Compound & Functional & First-electron trap depth [eV] & E_relax for the first trapped electron [eV] & E_binding [eV] \\
\hline
threefold-coordinated oxygen vacancy adjacent to Si in polar HfO2 at Δμ(O) = −2 eV & VASP (PBEsol, Makov-Payne) & 1.32 & 1.33 & 1.06 \\